According to HSE06, GeSiO4 (space group C2) (C2 order with 12% unlike pairs) (remark: doubtful: it includes the strain energy of another functional's geometry) has a ΔE relative to the C2 ordered structure (75% unlike pairs) of -12.99 meV/atom.